First-principles data

compound & symmetry & method & result \\
\hline
tetragonal Sr2GdCu2IrO8 & P4/mmm, tetragonal & r²SCAN & formation energy per atom -2.00 eV per atom \\
Pt3In2Sn2 & C2/m & r²SCAN & width of the hyperbolic region 0.00 eV; absorptive part ε2 of the interband dielectric function averaged from 800 to 2500 nm 32 \\